Within r2SCAN, Ta4Nb2Si3C3 in C2/c is found to have a Fermi-level DOS including spin-orbit effects of 0.31 per eV per atom and a SOC-corrected cohesive energy of 7.21 eV per atom.

Fr2EuF4 in I4/mmm was studied in r2SCAN, where its orbital-resolved DOS at EF for Eu 5d (eV⁻¹ per Eu atom) equals 0.003, its orbital-resolved DOS at EF for Eu 4f (eV⁻¹ per Eu atom) equals 2.66 and its orbital-resolved DOS at EF for F 2p (eV⁻¹ per F atom) equals 0.009.

Within r2SCAN, ordered Hf0.5Ti0.5AsTe in Imm2 is found to have a λ at the reflectance dip of 530 nm and a dip reflectivity R_dip of 46 %.

Within r2SCAN, ScMg5Rh6 in Cmmm is found to have an orbital-resolved DOS at EF for Sc 3d (eV⁻¹ per Sc atom) of 0.22 and an orbital-resolved DOS at EF for Rh 4d (eV⁻¹ per Rh atom) of 0.51.